First-principles data

When trigonal SrCoO6Cl (P312) is calculated with MS2, the theoretical minimum direct energy gap is 2.023 eV.